Calculated properties

At the G0W0@ωB97X-D3(BJ)//ωB97X-D3(BJ) level, gaseous VO(OiPr)2 (name: diisopropoxooxovanadium) (remark: not checked against measurements) shows a binding energy of occupied level 7 (counted from the highest, with levels of like energy grouped) of 12.6 eV, a binding energy of occupied level 8 (counted from the highest, with levels of like energy grouped) of 13.0 eV, a binding energy of occupied level 9 (counted from the highest, with levels of like energy grouped) of 13.0 eV, a binding energy of occupied level 10 (counted from the highest, with levels of like energy grouped) of 13.2 eV, a binding energy of occupied level 11 (counted from the highest, with levels of like energy grouped) of 13.2 eV and a binding energy of occupied level 12 (counted from the highest, with levels of like energy grouped) of 13.9 eV.
At the PBEsol on HSE06 geometries level, substitutional Ca on the Sn site (Ca_Sn) in rutile tin dioxide (space group P4_2/mnm, no. 136) (charge +1, spin 3/2, about Cs symmetry, nucleus: Sn with 6 O at 2.00 to 2.13 Å, 2.13 Å from the atom with the most spin) (remark: the ground state is unsure; not a gapped ground state in this method; the isotropic part lacks core polarization) shows an isotropic ¹¹⁹Sn hyperfine coupling a of 58.9 MHz and an axial ¹¹⁹Sn hyperfine coupling b (A∥ = a + 2b) of 1.10 MHz.